According to SevenNet-0 (machine-learned potential), ordered In0.5Al0.25Ga0.25As0.5P0.5 [Pmm2] (periodic 2/2 multilayer) has an average volume per atom of 25 Å³/atom.